We ran r²SCAN on polar orthorhombic (Pca21) Hf0.5Zr0.5O2 with N on 3.12% of the anion sites and compensating vacancies on 1.56% of the O sites ((111) film at +2% biaxial strain, one quasi-random Hf16Zr16O61N2 cell, single domain, axis 1 the long one and 3 along the polarization as counted from fluorite) (remark: not checked against measurements) and found that its elastic constant C11 is 280 GPa, its elastic constant C22 is 370 GPa, its elastic constant C33 is 380 GPa, its elastic constant C23 is 113 GPa, its elastic constant C13 is 72 GPa and its elastic constant C12 is 95 GPa.
When a freestanding [110]-oriented nanowire, 1.14 nm in diameter, of cubic platinum dialuminide (PtAl2) [Fm-3m] (longitudinal transport at 300 K, one 25-atom Al16Pt9 unit per period) is calculated with PBEsol on rescaled r2SCAN geometries (remark: not checked against measurements), the ballistic conductance (Fermi level shifted by -0.2 eV) is 7.40 G₀, the ballistic conductance (Fermi level shifted by -0.1 eV) is 9.17 G₀, the ballistic conductance (Fermi level shifted by +0.1 eV) is 6.11 G₀ and the ballistic conductance (Fermi level shifted by +0.2 eV) is 7.16 G₀.
We ran DD-PBE0 on HSE06 geometries on Ag on Ti's site in rutile TiO2 [P42/mnm] (charge 0, spin 1/2, about D2h symmetry, nucleus: Ag with 6 O at 2.00 to 2.09 Å, part of the defect and with the most spin) (remark: this charge is never the stable one) and found that its net spin on the atom (in its Voronoi cell) is 0.376 electrons.
We ran PBEsol ΔSCF on r2SCAN+rVV10 geometries on a C atom (bonded to O and Co, and to 3 Co of the surface; one of 2 alike) of intact adsorbed CoCp(CO)2 on bare Co(0001) surface (adsorbed at a surface density of 1.19 × 10¹⁴ per cm²) (remark: its lab check passed, but had no case like this) and found that its core-level C 1s binding energy (from the Fermi level, calibrated to one measured line) is 285.59 eV.
When an In_{Ga}-Mg_{Ga} pair in gallium mononitride (GaN) (charge 0, spin 1/2, about C1 symmetry, nucleus: In with 4 N at 2.07 to 2.13 Å, part of the defect, 4.6 Å from the atom with the most spin) is calculated with PBEsol on HSE06 geometries (remark: may not be the lowest state of this charge; the cell is far too small for this state; not a gapped ground state in this method; sensitive to the k-mesh; the isotropic part lacks core polarization), the isotropic ¹¹⁵In hyperfine coupling a is -27.8 MHz and the axial ¹¹⁵In hyperfine coupling b (A∥ = a + 2b) is 1.99 MHz.
When a Ga atom (neighbours O at 1.84, 1.86 and 1.92 Å; H at 1.57 Å; nearest metal Ga at 3.25 Å; 1.57 Å from the defect) at an O vacancy holding one H (charge 0; as H on metal; the missing O was bonded to 3 In and 1 Ga; nearest metals Ga at 2.1 Å, In at 2.5 Å, In at 2.7 Å, In at 3.2 Å and In at 3.2 Å) in amorphous In-Ga oxide (In:Ga = 1:1) is calculated with HSE06 on r2SCAN geometries (remark: not checked against measurements; a learned potential made the glass; this method's Ga and In couplings were 30 to 70% too small in two measured radicals; the isotropic part lacks core polarization; this form is never the stable one in HSE06), the isotropic ⁶⁹Ga hyperfine coupling is 99.0 MHz, the principal ⁶⁹Ga hyperfine value (smallest in size) is 94.0 MHz, the principal ⁶⁹Ga hyperfine value (middle in size) is 94.0 MHz and the principal ⁶⁹Ga hyperfine value (largest in size) is 111 MHz.
We ran r2SCAN ΔSCF on r2SCAN+rVV10 geometries on a surface Ta atom (bonded to 10 Ta, and to 2 O of the adsorbate; 0.1 Å above the adsorbate-free surface's top heavy atom) beside intact adsorbed acetic acid on bare Ta(110) (coverage 0.81 per nm²) (remark: at best metastable, as a reacted form is lower) and found that its core-level Ta 4f7/2 binding energy (from the Fermi level, calibrated to one measured line) is 22.39 eV, its core-level Ta 4f7/2 binding-energy shift (relative to the substrate's own line) is 0.82 eV, its initial-state part of the Ta 4f7/2 shift (relative to the substrate's own line) is 0.95 eV and its final-state (screening) part of the Ta 4f7/2 shift (relative to the substrate's own line) is -0.13 eV.
We ran HSE06 on r2SCAN geometries on a Ga atom (bonded to 4 O; 3.90 Å from the defect) at an O vacancy with one H 2.6 Å away (charge -1; as H on metal; the missing O was bonded to 4 Ga; the metals nearest to the vacant site are Ga at 1.5 Å, Ga at 1.8 Å, Ga at 2.3 Å, Ga at 2.3 Å and Ga at 3.3 Å) in Ga2O3 (amorphous) (remark: such values missed their lab check; a learned potential made the glass; metals trap two of the electrons) and found that its quadrupole coupling C_Q of ⁷¹Ga is -20.9 MHz.